Calculated properties

Within rev-vdW-DF2, the reaction Mo(Cp)* + O* → Mo* + cyclo[CH(O)CHCHCHCH]* on Mo(111) (remark: this method missed its lab check; a lower path, on which other bonds change too, may exist; only an estimate, as no saddle converged) is found to have an E$_{TS}$ − E$_{IS}$, with the reactants adsorbed separately as the initial state of 3.39 eV.
the surface step CH$_{3}$C(C)O* + O* → CH$_{2}$C(C)O* + OH* on the (10$\bar{1}$5) face of ruthenium was studied in optB88-vdW//rev-vdW-DF2 (remark: the same calculation in rev-vdW-DF2 missed its lab check), where its E$_{TS}$ − E$_{IS}$, with the reactants adsorbed separately as the initial state equals 1.30 eV.